DFT results

Task: estimate the PBEsol result for ordered Mg0.25Zn0.75O (space group I4/mmm).
Answer: atomic volume 9.7 Å³/atom

Task: estimate the SCAN+rVV10 result for ZrAuGa (space group P63/mmc).
Answer: formation energy per atom -0.82 eV/atom